{"formula": "Sr7Sn2Bi2 intermetallic", "sg": "R-3m, rhombohedral", "case": "temperature: 900, bands: hse06", "xc": "Boltzmann transport with scattering in proportion to the density of states (r2SCAN's bands fitted to HSE06's, with spin-orbit coupling)", "thermopower of the undoped material at 900 K with DOS-proportional scattering [μV/K]": -563}
{"formula": "AgGa3Sb2Te2", "sg": "P-4m2, tetragonal", "case": "temperature: 900, bands: hse06", "xc": "Boltzmann transport with scattering in proportion to the density of states (r2SCAN's bands fitted to HSE06's, with spin-orbit coupling)", "thermopower of the undoped material at 900 K with DOS-proportional scattering [μV/K]": -214}